ZnBeTe2 (Pmc21, #26) by r2SCAN+rVV10 -> electron effective mass m* 0.33 m₀
Cs2LiBiF6 (Fm-3m, #225) by r2SCAN shifted to the HSE06 gap+SOC -> static refractive index n(0) 1.65, high-frequency dielectric constant 2.73, n(589 nm) 1.68, Abbe no. 40, direct absorption edge (α = 1 μm⁻¹) 5.52 eV, theoretical absorption onset energy minus bandgap 0.55 eV
Sr2Zn3Ga4Al (P-4m2, #115) by DFT (r2SCAN) -> modulus of the aluminum nuclear quadrupole coupling e²Qq/h 5.18 MHz, Al NQR frequency ν_NQR (highest line) 1.55 MHz
Li3AgS2 (Ibam) by hybrid DFT (HSE06) -> theoretical bandgap energy 3.2 eV
YPdF5 (P-1, #2) by DFT (r2SCAN) -> electron mass 21° off the c-axis 1.5 m₀, me* at 22° from b 2.0 m₀
SrTiRhP2 (I-4m2, #119) by DFT (r2SCAN) -> resistivity–mean free path product along the worst axis 77.9 ×10⁻¹⁶ Ω m²
HgCd5O6 (C2/m, #12) by DFT (r2SCAN) -> second-order elastic constant C44 27.0 GPa, second-order elastic constant C55 37.6 GPa, second-order elastic constant C66 39.6 GPa, second-order elastic constant C15 7.2 GPa, second-order elastic constant C25 -1.0 GPa, second-order elastic constant C35 2.7 GPa
Y4PdPt3 (Pm, #6) by DFT (r2SCAN) -> ⟨ε2^inter⟩ (800–2500 nm) 33